Calculated properties

When Ba4Mg3Zn [P4/mmm] (+1.2% (001) biaxial strain) is calculated with r²SCAN+SOC, the near-Fermi-level density of states (DOS, window half-width ≈ 0.2 eV) is 0.801 states/eV per atom, the energy difference ΔE with respect to the unstrained lattice is 0.780 meV atom⁻¹ and the average of the two in-plane principal stresses (tension taken as positive) is 0.258 GPa.
We ran SOGGA11 on Fe4Pt3Ni [I4/mmm] (remark: doubtful: it includes the strain energy of another functional's geometry) and found that its enthalpy of formation is -0.23 eV/atom.
When Hf2RhZn3 [P4mm] (keeping the Hf2RhAu3 lattice) is calculated with DFT (PBEsol), the near-Fermi-level density of states (DOS, window half-width ≈ 0.2 eV) is 0.867 states/eV per atom.
When PbGe2Br6 [C2/m] is calculated with DFT-LDA, the atomic volume is 29.3 Å3/atom.
We ran DFT (PBEsol) on Cr8InGa [P4/m] (under +1.5% shear between [110] and [001]) and found that its near-Fermi-level density of states (DOS, window half-width ≈ 0.2 eV) is 0.257 states/eV per atom, its max. atomic spin moment m_s is 1.148 μ_B, its energy difference ΔE with respect to the unstrained lattice is 1.108 meV atom⁻¹ and its shear stress τ is 1.866 GPa.
When RbIF [I4/mmm] is calculated with DFT (PBEsol), the enthalpy of formation is -1.88 eV/atom.
We ran HSE06 hybrid DFT on wurtzite ZnSe [P63mc] (+1.5% uniaxial strain along [11-20]) and found that its electron effective mass m* is 0.13 m_e. Experiment gives unstrained ZnSe (zincblende, F-43m) an electron mass of 0.17 m_e (300 K, density-of-states).
When C2H7N3Se2 [P-1] is calculated with r²SCAN+D3(BJ), the electron effective mass m* is 1.46 m_e.
We ran DFT (PBEsol) on W5Ag3 [Cmm2] and found that its near-Fermi-level density of states (DOS, window half-width ≈ 0.2 eV) is 0.590 states/eV per atom.
When MnRuBr6 [C2/m] is calculated with DFT-LDA (remark: doubtful: it includes the strain energy of another functional's geometry), the enthalpy of formation is -0.73 eV/atom.
We ran r2SCAN meta-GGA on Tl2GeSe3 [P-1] (-1.5% (001) biaxial strain) and found that its electron effective mass m* is 0.40 m_e.
We ran GW (G0W0@HSE06) on Cs2Hg2Br2I3Cl [Pm] (uniaxial strain ∥ [001]: -1.6%) and found that its theoretical band gap E_g is 4.28 eV.
We ran SOGGA on BaAg2IrF8 [P2/m] (+4.5% (100) biaxial strain) and found that its near-Fermi-level density of states (DOS, window half-width ≈ 0.4 eV) is 0.442 states/eV per atom, its spin polarization around the Fermi energy is -44.85 % and its max. atomic spin moment m_s is 0.653 μ_B.
We ran rVV10 on NiTeBr [R3m] (keeping the RhTeBr lattice) and found that its near-Fermi-level density of states (DOS, window half-width ≈ 0.2 eV) is 0.955 states/eV per atom, its mean carrier speed at the Fermi energy is 2.776 10⁵ m/s, its spin polarization around the Fermi energy is 8.63 % and its max. atomic spin moment m_s is 0.419 μ_B.
When Co3Pd5 [P2/m] is calculated with HSE06 hybrid DFT (remark: not the ground state), the net spin moment is 0.00 μB/atom.
We ran DFT (PBEsol) on BeLi2SiTe4 [I-42m] (remark: doubtful) and found that its m_h* (harmonic average over directions) is 0.756 m_e.
When Pd3In2 [Fddd] (keeping the Au3In2 lattice) is calculated with r2SCAN meta-GGA, the near-Fermi-level density of states (DOS, window half-width ≈ 0.2 eV) is 0.425 states/eV per atom.
We ran EAM (force field) on Fe6Co2Pt3Ni [Amm2] (+2.25% (100) biaxial strain) and found that its atomic volume is 11.9 Å3/atom.
When BaFeRhO6 [P312] (under 4.5 GPa pressure) is calculated with DFT-LDA, the net spin moment is 0.12 μB/atom.
When Cr6FeCoB4 [Amm2] (+1.6% biaxial strain parallel to (001), zero out-of-plane strain) is calculated with N12, the theoretical band gap E_g is 0.00 eV.
When AuCu2Ag [P4/mmm] is calculated with HSE06 hybrid DFT, the compression modulus is 121 GPa.
We ran vdW-DF-cx on RuWO5 [C2/c] (keeping the TaWO5 lattice) and found that its theoretical band gap E_g is 0.00 eV.
When HfZrO4 [P21/c] is calculated with DFT (PBEsol), the total energy with respect to the I41/a structure is 29.69 meV atom⁻¹.
When Sc2Sb2Se3Te3 [Pm] is calculated with r2SCAN meta-GGA (remark: doubtful: the cells may differ in a second way, such as a distortion that only some of them made, so their differences needn't come from the stated change), the avg. NN distance at the Sc site (6 neighbors) is 2.926 Å.